GaAs₁₋ₓSbₓ (x = 0.4375)–InₓAl₁₋ₓAs (x = 0.0625) heterointerface on InP(001) by HSE06 + SOC => electron barrier from the first layer into the second 0.217 eV, hole barrier from the first layer into the second 0.752 eV, computed first layer's gap 0.690 eV, computed second layer's gap 1.66 eV
InₓGa₁₋ₓAs (x = 0.625)–In₀.₃₇₅Al₀.₆₂₅As₀.₅₆₂₅Sb₀.₄₃₇₅ heterointerface on InP(001) by HSE06 + SOC => electron barrier from the first layer into the second 0.949 eV, hole barrier from the first layer into the second -0.213 eV, computed first layer's gap 0.536 eV, computed second layer's gap 1.27 eV
Si₀.₀₆₂₅Ge₀.₉₀₆₂₅Sn₀.₀₃₁₂₅–Si heterointerface on Si₀.₇₅Ge₀.₂₅(110) by HSE06 + SOC => electron barrier from the first layer into the second -0.229 eV, hole barrier from the first layer into the second 0.949 eV, computed first layer's gap 0.332 eV, computed second layer's gap 1.05 eV
In0.4375Ga0.5625As/In0.375Al0.625P on GaAs(001) by HSE06 + SOC => electron barrier from the first layer into the second 0.398 eV, hole barrier from the first layer into the second 0.958 eV, computed first layer's gap 0.784 eV, computed second layer's gap 2.14 eV